Calculated properties

GaN, P-Fe pair (P$_{N}$–Fe$_{Ga}$), charge 0, spin 5/2, about C3v symmetry, nucleus: Ga with 3 N at 1.93 to 1.94 Å and 1 P at 2.22 Å, 3.69 Å from the atom with the most spin, mean of 3 alike by PBEsol on HSE06 geometries => quadrupole coupling eQVzz/h of ⁶⁹Ga 3.25 MHz, net spin on the atom (in its Voronoi cell) 0.030 electrons